Compound & Symmetry & System & Method & Remark & Electron affinity [eV] & experiment \\
\hline
monoclinic rhodium bromide (RhBr$_3$) & #12 & freestanding sheet, 4-layer & r2SCAN meta-GGA & - & 4.73 & - \\
orthorhombic InAuTe$_2$ & #49 & freestanding sheet, 2-layer & HSE06+D3 & - & 4.01 & - \\
trigonal CdTlSbBr$_6$ (11-20) surface & #149 & 7.1 Å thick film & HISS & - & 3.34 & - \\
TiBr2 & - & sheet & DFT-LDA & - & 4.27 & - \\
monoclinic AuCsTeSe$_2$ (001) surface & #15 & 7.3 Å thick film & r2SCAN meta-GGA & - & 3.18 & - \\
LiTl2GaF6 & P-3m1 & (11-20) surface, 11.7 Å film & HSEsol & - & 2.19 & - \\
tetragonal HgRb$_2$GeSe$_4$ (100) surface & #82 & 3.9 Å thick film & N12-SX & - & 3.24 & - \\
rhombohedral BiKTe$_2$ (11-20) surface & #166 & 6.8 Å thick film & GGA-PBEsol & - & 3.57 & - \\
tetragonal Ga$_2$GeS (110) surface & #122 & 11.9 Å thick film & r2SCAN meta-GGA & - & 3.95 & - \\
orthorhombic ZnHgS$_2$ (010) surface & #26 & 6.9 Å thick film & GGA-PBEsol & - & 4.37 & - \\
Sn3GeS4Se4 & Pm & sheet, 1 layer & optB88-vdW & - & 5.69 & - \\
rhombohedral GaCdAsS (11-20) surface & #160 & 12.1 Å thick film & GGA-PBEsol & - & 4.12 & - \\
orthorhombic copper indium disulfide (CuInS$_2$) & #33 & (010) surface plane, 3.9 Å thick film & r2SCAN meta-GGA & - & 3.89 & CuInS2 (chalcopyrite, I-42d): electron affinity = 4.04 eV \\
monoclinic CdMgS$_2$ (010) surface & #8 & 6.1 Å thick film & r2SCAN meta-GGA & - & 3.41 & - \\
rhombohedral TlRuF$_6$ (11-20) surface & #166 & 11.6 Å thick film & GGA-PBEsol & - & 6.99 & - \\
InGaAl3Sb5 & Imm2 & (010) surface, 4.4 Å film & GGA-PBEsol & - & 3.91 & - \\
Li2TlMnBr6 & P-1 & (100) surface, 15.6 Å film & GGA-PBEsol & doubtful: the cells may differ in a second way, such as a distortion that only some of them made, so their differences needn't come from the stated change & 5.87 & - \\
InYI$_6$ & - & freestanding sheet & r2SCAN+D3(BJ) & - & 4.61 & - \\
orthorhombic InBiSe$_3$ (100) surface & #62 & 4.9 Å thick film & WC & - & 4.92 & - \\
monoclinic GeSbSe & #12 & freestanding sheet, 2-layer & r2SCAN+rVV10 & - & 4.31 & - \\
orthorhombic Cd$_3$Mg$_2$Se$_2$Te$_3$ (010) surface & #44 & 6.7 Å thick film & HSE06 hybrid DFT & - & 3.66 & - \\
orthorhombic LiKBr$_2$ (010) surface & #63 & 21.7 Å thick film & HSE06 hybrid DFT & - & 2.19 & - \\
Pb3SSeTe & P2_1/m, No. 11 & (110) surface, 7.7 Å slab & sX-LDA & - & 3.58 & - \\
trigonal GaBiTeO$_6$ (11-20) surface & #149 & 7.8 Å thick film & HSE06 hybrid DFT & - & 4.35 & - \\
ZnCd$_4$S$_5$ & - & thin film exposing the (010) face, film thickness ~10 Å, {110}-oriented with respect to the parent cubic axes, Te in place of the outermost S & TASK & - & 2.86 & - \\
LaOH & F-43m & (110) surface, 9.9 Å film & HSE12s & - & 0.86 & - \\
tetragonal SnZrO$_4$ (100) surface & #119 & 5.9 Å thick film & HISS+SOC & - & 3.05 & - \\
monoclinic SnGeSSe$_3$ & #8 & freestanding sheet, 2-layer & vdW-DF2 & doubtful & 5.84 & - \\
cubic SiN$_2$ (110) surface & #205 & 4.7 Å thick film & HSE06 hybrid DFT & - & 4.73 & - \\
ScKSe$_2$ & - & thin film exposing the (11-20) face, slab thickness of about 14 Å, indexed in the ordered cell, K atoms nearest the surface replaced with Cs & HSE06 hybrid DFT & - & 1.69 & - \\
monoclinic Pt$_3$Ti$_2$Se$_{10}$ & #12 & freestanding sheet, 2-layer & rVV10 & - & 5.12 & - \\
BeCu2I4 & I-42m & (101) surface, 5.3 Å film & HISS+SOC & - & 2.03 & - \\